{"compound": "amorphous SiO2 of low density", "system": "one CH4 molecule, at one cell's lowest site, centred 3.2 Å from the nearest atom of the undisturbed glass, closest contact H to O 2.68 Å", "method": "PBE0-D3(BJ) on r2SCAN+rVV10 geometries", "remark": "not checked against measurements; the glass is a bond-switching model", "solution energy (from the free gas, negative if bound) [eV]": -0.31}